Compound & Symmetry & System & Method & Remark & Highest zone-center phonon frequency [cm-1] \\
\hline
Sn$_{4}$Ge$_{7}$Si & P3m1 & -1% biaxial strain in the (0001) plane & r2SCAN & without LO-TO splitting & 365 \\
MgZn$_{4}$SSe$_{4}$ & I-4m2 & +1% uniaxial strain along [001] & r2SCAN & without LO-TO splitting & 348 \\
KNaF$_{2}$ & R-3m & - & r2SCAN & without LO-TO splitting & 497 \\
SrSnF$_{6}$ & R-3m & - & PBEsol+U & without LO-TO splitting & 578 \\